Compound	Symmetry	Theory	DOS at the Fermi level [per eV per atom]
Al$_2$Zn$_3$Ag$_2$	C2/m	DFT (r2SCAN)	0.30
Sc$_2$SbSe	R$\bar{3}$m	DFT (r2SCAN)	0.49
ScPd2Si2	I4/mmm	DFT (r2SCAN)	0.51
InPtMg$_5$	P4/mmm	DFT (r2SCAN)	0.33
Pu4C2Br5	C2/m	r2SCAN+rVV10	0.43
Zr3BN	Cmcm	DFT (r2SCAN)	0.54
AgPdY	Cmcm	DFT (r2SCAN)	0.49
CrW$_6$V	Cmmm	DFT (r2SCAN)	0.43
Ga$_3$Hf	I4/mmm	DFT (r2SCAN)	0.23
PdNi$_3$Sr$_2$Ge$_4$	P$\bar{4}$m2	DFT (r2SCAN)	0.53
Sc$_3$Ge$_2$S	Immm	DFT (r2SCAN)	0.42
HoPt3	Pm-3m	DFT (r2SCAN)	0.72
Cs3Na2LaF9	P-3m1	DFT (r2SCAN)	0.47
La6BiP2Se3	C2/m	r2SCAN+rVV10	0.39
Mn$_3$ScGe$_2$	P6$_3$/mmc	DFT (r2SCAN)	0.58
ordered W$_{0.375}$Mo$_{0.625}$	Pmm2	DFT (r2SCAN)	0.51